Computed values

monoclinic AlHgCsP2 (C2/m) was studied in DFT (PBEsol) (remark: without LO-TO splitting), where its highest Γ-point phonon frequency equals 425 cm-1. Ni3PdSn3 (Cm) was studied in MACE-MPA-0 (machine-learned potential) (remark: without LO-TO splitting), where its highest Γ-point phonon frequency equals 221 cm-1.